Simulation summary

According to transition-state theory on RPBE//r2SCAN+rVV10, the etch step (*Ge)(*GeH)Ge(OH)2 + H2O(g) + NH3(g) → (*Ge)Ge(OH)3 + *GeH2 + NH3(g) (H2O breaking the Ge-Ge chain bond, with NH3 as the proton's relay; once the site has reacted with 1 H2O) on Ge(110), with one H on each top Ge atom (1.36 nm² cell) (remark: r2SCAN+rVV10 missed its lab check on barriers) has a log10 of the rate constant of crossing the barrier in s⁻¹ (from the adsorbed state, 25 °C) of -18.3 and a log10 of the rate constant of crossing the barrier in s⁻¹ (from the adsorbed state, 250 °C) of -5.3.

At the transition-state theory on RPBE//r2SCAN+rVV10 level, the etch step (*NH)(*O)2SiF + HF(g) + NH3(g) → (*O)2SiF2···*NH2 + NH3(g) (HF adding across the Si-N back bond, with NH3 as the proton's relay; NH in place of one of the site's O neighbours) on α-cristobalite SiO2(101) with 4.9 single silanols per nm² (1.63 nm² cell) (remark: r2SCAN+rVV10 missed its lab check on barriers; a higher saddle may lie on the way; the saddle covers only a later part of the step; this method's largest rise lies between other states) shows a log10 of the rate constant of crossing the barrier in s⁻¹ (from the adsorbed state, 25 °C) of -1.0, a log10 of the rate constant of crossing the barrier in s⁻¹ (from the adsorbed state, 250 °C) of 4.8 and a log10 of the rate constant of crossing the barrier in s⁻¹ (from the adsorbed state, 600 °C) of 7.9.

According to transition-state theory on HSE06-D3(BJ)//r2SCAN+rVV10, the etch step *OH + *OH → *O + H2O(g) (H2O forming from OH and a neighbouring OH; once the site has reacted with 2 HF) on bare (1-102) surface of α-Al2O3 (1.22 nm² slab model) (remark: not checked against measurements; the initial surface may have a lower form; the products lie above the transition state) has a log10 of the rate constant of crossing the barrier in s⁻¹ (25 °C) of -12.5, a log10 of the rate constant of crossing the barrier in s⁻¹ (250 °C) of -1.3 and a log10 of the rate constant of crossing the barrier in s⁻¹ (600 °C) of 4.7.

According to transition-state theory on rev-vdW-DF2//r2SCAN+rVV10, the reaction O-Zr(OMe)3* + H2O → O-Zr(OH)(OMe)2* + MeOH (co-reactant's ligand exchange; following O-H* + Zr(OMe)4 → O-Zr(OMe)3* + MeOH; the grafted Zr is bonded to two O of the surface) on hydroxylated monoclinic ZrO2(-111), with 4.5 bridging OH per nm² (1.33 nm² cell) (remark: r2SCAN+rVV10 missed its lab check on barriers; a higher saddle may lie on the way; the barrier may be largely the molecule's release from another site; the products lie above the transition state) has a log10 of the rate constant of crossing the barrier in s⁻¹ (from the adsorbed state, 400 °C) of 6.9.

At the transition-state theory on r2SCAN+rVV10 level, the ligand transfer F* + SOCl2 → Cl* + SOFCl, which hands Cl to a top In atom (originally bonded to 3 O and 3 F) on fluorinated bixbyite In2O3(111), with 3.4 F per nm² (1.78 nm² cell) (remark: this method missed its lab check on barriers; a higher saddle may lie on the way; the barrier may be largely the molecule's release from another site; the products lie above the transition state; the reagent may bind far more strongly at the surface's O) shows a log10 of the rate constant of crossing the barrier in s⁻¹ (from the adsorbed state, 150 °C) of -3.8, a log10 of the rate constant of crossing the barrier in s⁻¹ (from the adsorbed state, 250 °C) of -0.7 and a log10 of the rate constant of crossing the barrier in s⁻¹ (from the adsorbed state, 350 °C) of 1.4.

At the transition-state theory on HSE06-D3(BJ)//r2SCAN+rVV10 level, the etch step XeF2(g) → 2 F (each on 1 In) + Xe (near the surface, with no covalent bond to it) (XeF2 breaking its Xe-F bond) on bare InP(110) (1.47 nm² cell) (remark: not checked against measurements) shows a log10 of the rate constant of crossing the barrier in s⁻¹ (from the adsorbed state, 25 °C) of 8.1, a log10 of the rate constant of crossing the barrier in s⁻¹ (from the adsorbed state, 250 °C) of 10.3 and a log10 of the rate constant of crossing the barrier in s⁻¹ (from the adsorbed state, 600 °C) of 11.5.

At the transition-state theory on rev-vdW-DF2//r2SCAN+rVV10 level, the reaction N-Ti(NH2)(NMe2)2* + NH3 → N-Ti(NH2)2(NMe2)* + HNMe2 (co-reactant's ligand exchange; following N-H* + Ti(NMe2)4 → N-Ti(NMe2)3* + HNMe2 and then N-Ti(NMe2)3* + NH3 → N-Ti(NH2)(NMe2)2* + HNMe2; the grafted Ti is bonded to one NH of the surface) on β-Si3N4(0001) with NH2 at 6.0 × 10¹⁴ cm⁻² and NH at 6.0 × 10¹⁴ cm⁻² (lateral cell size 1.50 nm²) (remark: r2SCAN+rVV10 missed its lab check on barriers) shows a log10 of the rate constant of crossing the barrier in s⁻¹ (from the adsorbed state, 300 °C) of 4.8 and a log10 of the rate constant of crossing the barrier in s⁻¹ (from the adsorbed state, 400 °C) of 5.9.

At the transition-state theory on RPBE//r2SCAN+rVV10 level, the reaction Al(CH3)2* → AlCH3* + CH3* (decomposition of an adsorbed fragment; the group's CH3 moves to a surface Al atom that is three or more bonds from its site, and its Al atom bonds to a surface N atom that is two bonds from its site) at two bonded surface atoms (Al-H and N-Al(CH3)2) on otherwise clean AlN(10-10) (1.23 nm² cell) (remark: r2SCAN+rVV10 missed its lab check on barriers) shows a log10 of the rate constant of crossing the barrier in s⁻¹ (1100 °C) of 11.6, a log10 of the rate constant of crossing the barrier in s⁻¹ (1350 °C) of 11.7 and a log10 of the rate constant of crossing the barrier in s⁻¹ (1600 °C) of 11.8.

According to transition-state theory on RPBE//r2SCAN+rVV10, the etch step *TaBr + *Br → TaBr2(g) (the Ta is an adatom, and takes Br from the terrace) on Ta(110) + 3.3 Br nm⁻² (terrace) (A = 1.23 nm² per surface cell) (remark: not checked against measurements; its electronic state is in doubt; the products lie above the transition state; the saddle may be that of another motion) has a log10 of the rate constant of crossing the barrier in s⁻¹ (25 °C) of 4.6, a log10 of the rate constant of crossing the barrier in s⁻¹ (250 °C) of 8.1 and a log10 of the rate constant of crossing the barrier in s⁻¹ (600 °C) of 10.0.

According to transition-state theory on rev-vdW-DF2//r2SCAN+rVV10, the reaction O-H* + O-ZnMe* → (O)2Zn* + CH4 (later ligand exchange; following O-H* + ZnMe2 → O-ZnMe* + CH4; the grafted Zn is bonded to one O and one OH of the surface) on hexagonal (wurtzite) ZnO(0001), hydroxylated with 5.6 bridging OH per nm² (lateral cell size 1.08 nm²) (remark: r2SCAN+rVV10 missed its lab check on barriers; may be largely strain; the polar slab has an unscreened field) has a log10 of the rate constant of crossing the barrier in s⁻¹ (100 °C) of -6.6, a log10 of the rate constant of crossing the barrier in s⁻¹ (200 °C) of -2.7, a log10 of the rate constant of crossing the barrier in s⁻¹ (300 °C) of -0.2 and a log10 of the rate constant of crossing the barrier in s⁻¹ (400 °C) of 1.6.

According to transition-state theory on r2SCAN+rVV10, the reaction N-H* + SiH3(NiPr2) → N-SiH3* + HNiPr2 (first ligand exchange) on GaN(10-10) with NH2 and H coadsorbed on all surface Ga and N sites, respectively (one per site) (lateral cell size 0.99 nm²) (remark: this method missed its lab check on barriers; a higher saddle may lie on the way) has a log10 of the rate constant of crossing the barrier in s⁻¹ (from the adsorbed state, 100 °C) of -0.1, a log10 of the rate constant of crossing the barrier in s⁻¹ (from the adsorbed state, 200 °C) of 2.3, a log10 of the rate constant of crossing the barrier in s⁻¹ (from the adsorbed state, 300 °C) of 3.9 and a log10 of the rate constant of crossing the barrier in s⁻¹ (from the adsorbed state, 400 °C) of 5.0.

At the transition-state theory on HSE06-D3(BJ)//r2SCAN+rVV10 with a ωB97M-V cluster correction level, the etch step (*GeH)(*Si)2Si(OH) + H2O(g) + H2O(g) → (*Si)2Si(OH)2 + *GeH2 + H2O(g) (H2O breaking the Si-Ge dimer bond, with a second H2O as the proton's relay) on Si0.5Ge0.5(100), with OH on each dimer's Si and H on its Ge, on alternate sides of the row (at the Si that starts bonded to O at 1.66, Si at 2.35, Si at 2.36 and Ge at 2.47 Å, whose 2.47 Å bond breaks, 1.22 nm² cell) (remark: r2SCAN+rVV10 missed its lab check on barriers; one random arrangement of the alloy) shows a log10 of the rate constant of crossing the barrier in s⁻¹ (from the adsorbed state, 25 °C) of -7.6, a log10 of the rate constant of crossing the barrier in s⁻¹ (from the adsorbed state, 250 °C) of 0.3 and a log10 of the rate constant of crossing the barrier in s⁻¹ (from the adsorbed state, 600 °C) of 4.5.

At the transition-state theory on HSE06-D3(BJ)//r2SCAN+rVV10 with a CCSD(T) cluster correction level, the reaction Si-H* + InMe3 → Si-InMe2* + CH4 (ligand exchange on a hydrogen-ended surface) on 4H-SiC(0001), with one H on each top Si atom (0.98 nm² cell) (remark: not checked against measurements; on the hexagonally stacked one of this polytype's two terraces) shows a log10 of the rate constant of crossing the barrier in s⁻¹ (from the adsorbed state, 300 °C) of -4.6 and a log10 of the rate constant of crossing the barrier in s⁻¹ (from the adsorbed state, 400 °C) of -2.1.

According to transition-state theory on rev-vdW-DF2//r2SCAN+rVV10, the reaction O-SiH(NMe2)2* + H2O → O-SiH(NMe2)(OH)* + HNMe2 (co-reactant's ligand exchange; following O-H* + SiH(NMe2)3 → O-SiH(NMe2)2* + HNMe2; the grafted Si is bonded to one O of the surface) on amorphous InGaZnO4 with 6.9 OH per nm² (1.16 nm² cell) (remark: r2SCAN+rVV10 missed its lab check on barriers; a higher saddle may lie on the way; one patch of a glass that a learned potential made) has a log10 of the rate constant of crossing the barrier in s⁻¹ (from the adsorbed state, 300 °C) of 5.8 and a log10 of the rate constant of crossing the barrier in s⁻¹ (from the adsorbed state, 400 °C) of 6.8.

At the transition-state theory on HSE06-D3(BJ)//r2SCAN+rVV10 level, the reaction O-SnCl3* + H2O → O-SnCl2(OH)* + HCl (co-reactant's ligand exchange; following O-H* + SnCl4 → O-SnCl3* + HCl; the grafted Sn is bonded to one O and one OH of the surface) on hydroxylated rutile SnO2(110) at terminal and bridging OH coverages of 4.7 and 4.7 per nm² (lateral cell area of 1.29 nm²) (remark: r2SCAN+rVV10 missed its lab check on barriers; sensitive to the slab's thickness; the products lie above the transition state) shows a log10 of the rate constant of crossing the barrier in s⁻¹ (from the adsorbed state, 300 °C) of 4.8 and a log10 of the rate constant of crossing the barrier in s⁻¹ (from the adsorbed state, 400 °C) of 6.0.

According to transition-state theory on ωB97M-V//r2SCAN+rVV10, the reaction NH3 → NH2* + H* (dissociative adsorption) on uncovered rutile TiO2(110) (lateral cell area of 1.15 nm²) (remark: r2SCAN+rVV10 missed its lab check on barriers; sensitive to the slab's thickness) has a log10 of the rate constant of crossing the barrier in s⁻¹ (from the adsorbed state, 100 °C) of 2.6, a log10 of the rate constant of crossing the barrier in s⁻¹ (from the adsorbed state, 200 °C) of 4.6, a log10 of the rate constant of crossing the barrier in s⁻¹ (from the adsorbed state, 300 °C) of 5.9 and a log10 of the rate constant of crossing the barrier in s⁻¹ (from the adsorbed state, 400 °C) of 6.8.

At the transition-state theory on r2SCAN+rVV10 level, the reaction Cl* + H* → HCl(g) (recombinative desorption) at two bonded surface atoms (Al-Cl and Sb-H) on otherwise uncovered (110) surface of AlSb (lateral cell area of 1.61 nm²) (remark: this method missed its lab check on barriers; the products lie above the transition state) shows a log10 of the rate constant of crossing the barrier in s⁻¹ (400 °C) of 2.7, a log10 of the rate constant of crossing the barrier in s⁻¹ (550 °C) of 4.6 and a log10 of the rate constant of crossing the barrier in s⁻¹ (700 °C) of 6.0.

At the transition-state theory on r2SCAN+rVV10 level, the reaction NH3 → NH2* + H* (dissociative adsorption) on W(110) surface, no adsorbates or surface termination groups (lateral cell area of 1.13 nm²) (remark: this method missed its lab check on barriers) shows a log10 of the rate constant of crossing the barrier in s⁻¹ (from the adsorbed state, 100 °C) of 2.8, a log10 of the rate constant of crossing the barrier in s⁻¹ (from the adsorbed state, 200 °C) of 4.7, a log10 of the rate constant of crossing the barrier in s⁻¹ (from the adsorbed state, 300 °C) of 6.0 and a log10 of the rate constant of crossing the barrier in s⁻¹ (from the adsorbed state, 400 °C) of 6.9.

According to transition-state theory on RPBE//r2SCAN+rVV10, the reaction CH3* + H* → CH4(g) (recombinative desorption) at the two atoms of one dimer (Ge-CH3 and Sn-H) on Ge(001) 2×1 surface without co-adsorbates (lateral cell area of 2.56 nm²) (remark: r2SCAN+rVV10 missed its lab check on barriers; the surface rearranged as it relaxed) has a log10 of the rate constant of crossing the barrier in s⁻¹ (300 °C) of -0.3, a log10 of the rate constant of crossing the barrier in s⁻¹ (400 °C) of 1.7 and a log10 of the rate constant of crossing the barrier in s⁻¹ (500 °C) of 3.3.

At the transition-state theory on HSE06-D3(BJ)//r2SCAN+rVV10 level, the reaction GeH3SiH3(g) → GeH3* + SiH3* (dissociative adsorption) at the two atoms of one dimer (bare Si and bare Si) on Si(001) 2x1 (rest of the surface covered with H) (lateral cell size 2.36 nm²) (remark: r2SCAN+rVV10 missed its lab check on barriers; a lower path may exist) shows a log10 of the rate constant of crossing the barrier in s⁻¹ (from the adsorbed state, 800 °C) of 8.4 and a log10 of the rate constant of crossing the barrier in s⁻¹ (from the adsorbed state, 1000 °C) of 9.1.

According to transition-state theory on rev-vdW-DF2//r2SCAN+rVV10, the reaction O-H* + WF6 → O-WF5* + HF (first ligand exchange) on GaAs(110), with one OH on each top Ga and one H on each top As (1.35 nm² cell) (remark: r2SCAN+rVV10 missed its lab check on barriers) has a log10 of the rate constant of crossing the barrier in s⁻¹ (from the adsorbed state, 300 °C) of 6.1 and a log10 of the rate constant of crossing the barrier in s⁻¹ (from the adsorbed state, 400 °C) of 7.2.